Simulation summary

α-cristobalite SiO2(101) with 4.9 Si-CH3 per nm², N atom (in N2O; bonded to N and O) of reacted N2O (turned into CH3N2O (with CH3 from the slab, on Si)), coverage 0.61 per nm² by HSE06 ΔSCF on r2SCAN+rVV10 geometries (remark: not checked against measurements; other products may be lower; less sure, as electrons probably drifted into a level that the hole pulls down) -> core-level N 1s binding-energy shift (relative to N bonded to N and O in gaseous N2O) -5.52 eV